Simulation summary

compound	symmetry	measured	theory	result
tetragonal Ca16Al24Cr3O64Se	#82	-	r²SCAN	mass density 2.65 g/cm³; formation energy with respect to competing phases 20 meV per atom; atomisation energy per atom 6.00 eV per atom
trigonal Ge2Sb2S5	#164	-	r2SCAN+rVV10	mass density 4.57 g/cm³; formation energy with respect to competing phases 109 meV per atom; atomisation energy per atom 3.45 eV per atom
trigonal Mg3SeS2	#164	-	r²SCAN	mass density 3.24 g/cm³; formation energy with respect to competing phases 16 meV per atom; atomisation energy per atom 3.85 eV per atom
tetragonal Pt2Cr	#139	-	OFR2	mass density 17.26 g/cm³; electronic density of states at the Fermi level N(EF) 0.59 per eV per atom
cubic AlGdF6	#225	-	r²SCAN	mass density 3.81 g/cm³; formation energy with respect to competing phases 63 meV per atom; atomisation energy per atom 5.67 eV per atom
orthorhombic Ti63Ca	#42	-	PBEsol	mass density 4.69 g/cm³; formation energy with respect to competing phases 44 meV per atom; electronic density of states at the Fermi level N(EF) 0.99 per eV per atom
tetragonal Ni4CaSb2	#140	-	r²SCAN	mass density 7.60 g/cm³; formation energy with respect to competing phases 15 meV per atom; atomisation energy per atom 4.06 eV per atom; electronic density of states at the Fermi level N(EF) 0.57 per eV per atom
K8Li8Pb7TaF48	C2	-	PBE0	mass density 3.97 g/cm³; formation energy with respect to competing phases 21 meV per atom
beta-silver(I) telluride	#14	density = 8.4 g/cm³ (hessite, monoclinic, specific gravity of mineral), cohesive energy = 2.82 eV per atom (heats of formation)	r2SCAN+rVV10	mass density 8.45 g/cm³; formation energy with respect to competing phases -46 meV per atom; atomisation energy per atom 3.03 eV per atom; electronic density of states at the Fermi level N(EF) 0.01 per eV per atom
orthorhombic In2CdCu2Se5	#20	-	r²SCAN	mass density 5.65 g/cm³; formation energy with respect to competing phases 5 meV per atom; atomisation energy per atom 3.22 eV per atom
rhombohedral Bi3AsTe6	#160	-	r2SCAN+D4	mass density 7.26 g/cm³; formation energy with respect to competing phases 22 meV per atom
tetragonal MgCu2O4	#141	-	r²SCAN	mass density 4.56 g/cm³; formation energy with respect to competing phases 53 meV per atom; atomisation energy per atom 4.21 eV per atom
monoclinic Al4Fe5Mn	#12	-	r²SCAN	mass density 5.70 g/cm³; formation energy with respect to competing phases 79 meV per atom; atomisation energy per atom 4.27 eV per atom; electronic density of states at the Fermi level N(EF) 0.63 per eV per atom
SrGeO3	Pm-3m	SrGeO3 (triclinic, P-1): density = 4.47 g/cm³ (direct density measurement)	r²SCAN	mass density 6.29 g/cm³; formation energy with respect to competing phases 84 meV per atom; atomisation energy per atom 5.28 eV per atom
cubic NiGe53	#216	-	r²SCAN	mass density 5.30 g/cm³; formation energy with respect to competing phases 30 meV per atom; atomisation energy per atom 3.87 eV per atom; electronic density of states at the Fermi level N(EF) 0.05 per eV per atom
cubic PtSrSi	#198	-	r²SCAN	mass density 7.48 g/cm³; formation energy with respect to competing phases -153 meV per atom; atomisation energy per atom 5.14 eV per atom; electronic density of states at the Fermi level N(EF) 0.17 per eV per atom